First-principles data

[TASK] FeSeO4 (iron(II) selenate) in Pmn21, orthorhombic (remark: not the ground state): maximum local spin moment = 3.767 Bohr magnetons
[r2SCAN] InNbO4 in P2/c, Te substituting for In, 1 in 4: lattice constant a = 4.936 Å, lattice parameter b = 5.732 Å, unit-cell parameter c = 5.217 Å, average of the 6 shortest interatomic distances from the doping site = 2.169 Å, lattice volume change on a per-atom basis = 1.621 %
[LDA] Ag2ClBr in Fmm2, (110) surface, 8.1 Å film: E_vac − E_CBM = 4.10 eV
[LDA] Zn2Ga3Al6 in R-3m, neutral Ga-on-Zn antisite, 44-atom cell: density of states within about 0.4 eV of the Fermi energy = 0.365 states/eV per atom
[HSE06] KMnCl3 (potassium manganese chloride) in P21/m, monoclinic (remark: not the ground state): maximum local spin moment = 4.508 Bohr magnetons [experiment: KMnCl3 (α, Pnma): ordered moment = 4.6 μB (for Mn)]
[r2SCAN+D3(BJ)+SOC] TeSe2 in C2, monoclinic, isolated sheet, 3 layers: cleaving energy = 0.39 J/m^2
[r2SCAN] NaHgPO4 in Cmcm, orthorhombic, fluorine substitutional on oxygen (site 2 of 2), 1 in 16: calculated largest gap near E_F = 2.133 eV, calculated ε(lowest unoccupied) − ε(highest occupied) = 0.000 eV
[HSE06] Cu3In in C2/m, monoclinic, gallium substitutional on indium, 1 in 8: density of states within about 0.4 eV of the Fermi energy = 0.229 states/eV per atom
[LDA] (10-10)-oriented Y3Pt2AgIn3 surface in P-62m, hexagonal, 13.3 Å film: density of states within about 0.2 eV of the Fermi energy = 0.675 states/eV per atom
[r2SCAN] CdHgZn6TeSe7 in Cm, monoclinic: directionally averaged hole effective mass (harmonic mean) = 0.302 m_0, energy relative to the composition-weighted average of CdHgZn6Te8 and CdHgZn6Se8 in their Cm forms = 10.38 meV per atom
[PBEsol] AlH3 (alane) in Cmcm, orthorhombic, neutral vacant hydrogen site (site 2 of 4), 72-atom cell: mean radial displacement of the defect's first coordination shell (positive outward) = -0.055 Å, largest host-atom relaxation distance = 0.086 Å
[r2SCAN] ZrNCl (zirconium nitride chloride), isolated sheet: ionization potential = 6.78 eV